Calculated properties

[HSE06 on r2SCAN geometries] GaAlAs2 (P-4m2) with Cd on 12.5% of the Ga sites (1.4×10²¹ cm⁻³), ordered alloy, periodic array of neutral dopants, at the undoped r2SCAN lattice, no spin-orbit coupling (remark: this method missed its lab check): computed change in the band gap (undoped host with as many holes in jellium) = -0.009 eV, rise of the absorption edge (undoped host with as many holes in jellium) = 0.376 eV, optical effective mass (undoped host with as many holes in jellium) = 0.494 m_e, unscreened plasma energy (undoped host with as many holes in jellium) = 1.95 eV